DFT results

compound  space group  system  experimental value  method  remark  electron affinity [eV]
(110)-oriented rock-salt PbSe surface  -  11.0 Å thick film  PbSe (Fm-3m): electron affinity = 4.2 eV  SCAN  -  4.40
ZnSnO3  C2/m  (001) surface, 5.9 Å film  -  PBE+U  -  5.54
GaAl3PAs3  R3m  (11-20) surface, 10.0 Å film  -  DFT (PBE)  -  4.45
(11$\bar{2}$0)-oriented Ge$_{5}$SSe$_{2}$Te$_{2}$ surface  R3m, #160  8.0 Å thick film  -  LAK  -  3.90
Rb2Cs2Se3S3  Cm  (010) surface, 15.9 Å film  -  DFT-LDA  -  3.60
Cs2GeCl6  -  (111) film, about 11 Å thick, with Cu for the outermost Cs  -  DFT (PBEsol)  -  6.53
BiSbBr$_{6}$  -  two-dimensional structure  -  DFT (PBEsol)  -  4.21
SnCrTe$_{3}$  -  two-dimensional structure  -  revTPSS  -  4.57
(0001)-oriented α-quartz SiO$_{2}$ surface  P3$_{2}$21, #154  9.1 Å thick film  SiO2 (amorphous): electron affinity = 0.9 eV (298 K)  HSE06@PBE  -  4.11
Bi$_{2}$Te$_{2}$S  R$\bar{3}$m, #166  two-dimensional structure, 2-layer  -  PBE+D3  -  4.54
TiRhCl6  C2  sheet, 2 layers  -  PBE+D3(BJ)  -  5.26
ZnSnS$_{2}$  R3m, #160  two-dimensional structure, layer count 1  -  PBE0@PBE  doubtful  3.78